compound	symmetry	functional	remark	result	experimental value
zinc-blende boron phosphide	F-43m, no. 216	r2SCAN	-	highest phonon at Γ with LO-TO splitting 821 cm⁻¹; LO phonon at Γ 821 cm⁻¹	zone-centre LO phonon 103.4 meV, or 834 cm⁻¹ (zincblende, 300 K, Raman)
rock-salt PbTe	Fm-3m	HSEsol	-	highest phonon at Γ with LO-TO splitting 119 cm⁻¹; LO phonon at Γ 119 cm⁻¹	zone-centre LO phonon 110 cm⁻¹
InTe	Fm-3m	SCAN	the same as without the splitting, since it is a metal in SCAN	highest phonon at Γ with LO-TO splitting 83.3 cm⁻¹	-
3R-copper gallium oxide	-	r²SCAN+rVV10	-	highest phonon at Γ with LO-TO splitting 764 cm⁻¹	-